DFT results

reaction Al(C2H5)3Cl* + Ta(CH3)3Cl* → Ta(C2H5)(CH3)3Cl* + Al(C2H5)2Cl* on the Al-terminated Al3Ta(110) surface by RPBE//rev-vdW-DF2 (remark: the barrier may be too low, as DFT didn't follow the whole path; a much lower path may exist; an earlier saddle may be higher) -> activation barrier from the separately adsorbed reactants 2.17 eV
reaction Ti(CH3CH(CH3)O)2(NH2)* + H* → Ti(CH3CH(CH3)O)(NH2)* + CH3CH(CH3)OH* on N/Ti-terminated TiN(100) by r2SCAN+rVV10//rev-vdW-DF2 (remark: the same calculation in rev-vdW-DF2 missed its lab check; the saddle is only one stage's, and another may be higher; DFT didn't follow the whole path) -> activation barrier from the separately adsorbed reactants 1.73 eV
CH3N(CH2)CH2O* + O* → CH3N(CH2)CHO* + OH* step on the (111) surface of Cu by optB88-vdW//rev-vdW-DF2 (remark: the same calculation in rev-vdW-DF2 missed its lab check) -> activation barrier from the separately adsorbed reactants 0.51 eV
surface reaction AlI(ads) + H(ads) → Al(ads) + HI(ads) on Al/Rh-terminated RhAl(110) by RPBE//rev-vdW-DF2 (remark: probably too high; only an estimate, as no saddle converged) -> activation barrier from the separately adsorbed reactants 2.24 eV
the reaction Ir(Cp)* + H* → Ir* + CpH* on Ir(211) by RPBE//rev-vdW-DF2 (remark: the saddle is mainly another motion than the bond's breaking) -> activation barrier from the separately adsorbed reactants 1.61 eV
MoOCl3* + Al* → MoOCl2* + AlCl* step on the (110) surface of Mo by r2SCAN+rVV10//rev-vdW-DF2 (remark: the same calculation in rev-vdW-DF2 missed its lab check; the saddle is mainly another motion than the bond's breaking; further bonds break past the saddle) -> activation barrier from the separately adsorbed reactants 0.64 eV
reaction TiF2* + H* → TiF* + HF* on the Si/Ti-terminated Ti5Si3(0001) surface by optB88-vdW//rev-vdW-DF2 (remark: the same calculation in rev-vdW-DF2 missed its lab check; the program warned about an electronic state) -> activation barrier from the separately adsorbed reactants 3.21 eV
reaction MoCl5* + SiH3* → MoCl4* + SiH3Cl* on Si-terminated hexagonal MoSi2(10-11) by optB88-vdW//rev-vdW-DF2 (remark: the same calculation in rev-vdW-DF2 missed its lab check; the surface itself rearranges; close to its periodic image, so may depend on the cell's size; only an estimate, as no saddle converged) -> activation barrier from the separately adsorbed reactants 1.28 eV
reaction RuCp2* + O* → Ru(Cp)* + cyclo[CH(O)CHCHCHCH]* on Ru(10-11) by r2SCAN+rVV10//rev-vdW-DF2 (remark: the same calculation in rev-vdW-DF2 missed its lab check; the path may rise further; only an estimate, as no saddle converged) -> activation barrier from the separately adsorbed reactants 1.24 eV
the reaction RuCl4* + AlCl3* → AlCl4* + RuCl3* on Al-terminated RuAl(100) by rev-vdW-DF2 (remark: this method missed its lab check; close to its periodic image, so may depend on the cell's size) -> activation barrier from the separately adsorbed reactants 1.12 eV
reaction AlH(CH3)2I* + TiI3* → Al(CH3)2I* + TiHI3* on the Al-terminated Al3Ti(110) surface by r2SCAN+rVV10//rev-vdW-DF2 (remark: the same calculation in rev-vdW-DF2 missed its lab check; a bond is so stretched that an adsorbate may be little more than its pieces; the saddle is only one stage's, and another may be higher; the barrier may be far too high, as the path may not begin at the reactant's lowest pose; DFT didn't follow the whole path) -> activation barrier from the separately adsorbed reactants 0.51 eV
the reaction TiF4* + Si* → TiF3* + SiF* on Si-terminated C49-TiSi2(021) (axes a < c < b) by r2SCAN+rVV10//rev-vdW-DF2 (remark: the same calculation in rev-vdW-DF2 missed its lab check; DFT didn't follow the whole path) -> activation barrier from the separately adsorbed reactants 0.20 eV
reaction Rh(hfac)(CO)2* + O* → Rh(hfac)(CO)* + CO2* on Rh(111), hfac: hexafluoroacetylacetonate by rev-vdW-DF2 (remark: this method missed its lab check; the saddle is only one stage's, and another may be higher; DFT didn't follow the whole path) -> activation barrier from the separately adsorbed reactants 1.37 eV
the reaction NH3* + Cl* → NH2* + HCl* on Al-terminated θ-CuAl2(001) by optB88-vdW//rev-vdW-DF2 (remark: the same calculation in rev-vdW-DF2 missed its lab check; a lower minimum lies just before the saddle) -> activation barrier from the separately adsorbed reactants 1.63 eV
reaction NH3* + Br* → NH2* + HBr* on the Al/Sc-terminated Al3Sc(111) surface by optB88-vdW//rev-vdW-DF2 (remark: the same calculation in rev-vdW-DF2 missed its lab check) -> activation barrier from the separately adsorbed reactants 1.59 eV
reaction TiCl* + H* → Ti* + HCl* on Al-terminated γ-TiAl(110) by rev-vdW-DF2 (remark: this method missed its lab check; the top lies below the separated reactants or products) -> activation barrier from the separately adsorbed reactants 2.51 eV
Pt(CH3)2* + O* → Pt(CH2)(CH3)* + OH* step on the (111) surface of Pt by optB88-vdW//rev-vdW-DF2 (remark: the same calculation in rev-vdW-DF2 missed its lab check) -> activation barrier from the separately adsorbed reactants 1.22 eV
NH2* + O* → NH* + OH* step on the (0001) surface of Co by rev-vdW-DF2 (remark: this method missed its lab check) -> activation barrier from the separately adsorbed reactants 0.82 eV
reaction H2* + F* → HF* + H* on Si-terminated TaSi2(10-12) by RPBE//rev-vdW-DF2 (remark: DFT didn't follow the whole path) -> activation barrier from the separately adsorbed reactants 1.35 eV
the reaction NH2* + O* → NH* + OH* on Al/Co-terminated CoAl(110) by optB88-vdW//rev-vdW-DF2 (remark: the same calculation in rev-vdW-DF2 missed its lab check; a lower minimum lies just before the saddle) -> activation barrier from the separately adsorbed reactants 0.96 eV
surface reaction AlH(CH3)2F* + IrF5* ⟶ Al(CH3)2F* + IrHF5* on the Al/Ir-terminated IrAl(110) slab by r2SCAN+rVV10//rev-vdW-DF2 (remark: the same calculation in rev-vdW-DF2 missed its lab check; a bond is so stretched that an adsorbate may be little more than its pieces; only an estimate, as no saddle converged; the top lies below the separated reactants or products) -> activation barrier from the separately adsorbed reactants 0.74 eV
reaction NH* + O* → OH* + N* on Si-terminated MnP-type RhSi(011) (axes b < a < c) by r2SCAN+rVV10//rev-vdW-DF2 (remark: the same calculation in rev-vdW-DF2 missed its lab check; a lower minimum lies just before the saddle; the top lies below the separated reactants or products) -> activation barrier from the separately adsorbed reactants -0.01 eV
reaction MoF6* + SiCl3* → MoF5* + SiCl3F* on the Si-terminated Mo3Si(110) surface by r2SCAN+rVV10//rev-vdW-DF2 (remark: the same calculation in rev-vdW-DF2 missed its lab check; the saddle is only one stage's, and another may be higher; DFT didn't follow the whole path) -> activation barrier from the separately adsorbed reactants 0.98 eV
reaction between surface-bound NH3 and one bromine adatom to give NH2 and HBr, both adsorbed, on the N-terminated (10-11) face of epsilon-phase TaN by rev-vdW-DF2 (remark: this method missed its lab check; probably too high; only an estimate, as no saddle converged) -> activation barrier from the separately adsorbed reactants 2.04 eV